DFT results

crystal, symmetry, case, method, surface energy [J/m2]
Mn2NiPtSb2, #160, (01-12) slab, r2SCAN, 1.19
γ-Nb5Si3, -, (10-12) slab, r2SCAN, 1.98
Li2Sr3Sc2O5S2, #139, (001) slab, r2SCAN, 1.03
Li2Mg3Si2, #160, (01-12) slab, r2SCAN, 0.68
SrLaFeO4, #107, (110) slab, r²SCAN+U, 1.08
SrCaMgP2, Cmc21, (011) surface, r2SCAN, 0.88
Mn3Pt, #194, (10-11) slab, r2SCAN, 1.90
Mn5CuGa4, P4/mmm, (102) surface, r2SCAN, 1.45